DFT results

DFT (r2SCAN) run on Na3RhH4 in Immm finished: formation energy = -0.3 eV/atom